compound, symmetry, system, method, density of states within about 0.4 eV of the Fermi level [states/eV per atom]
ZrCu7Al5, Cm, -, r²SCAN, 0.276
Sn3Nb10Ta2As, Pmmm, "gallium dopant on a tin site (Ga_Sn) (next to 12 Nb), sublattice concentration 1/6", r2SCAN+SOC, 0.962
La2PdZn4Ga3, P-4m2, "neutral Pd-on-Zn antisite (site 3 of 3), 30-atom cell", GGA-PBEsol, 0.490
Zr6HfSc, Amm2, -, TM, 0.984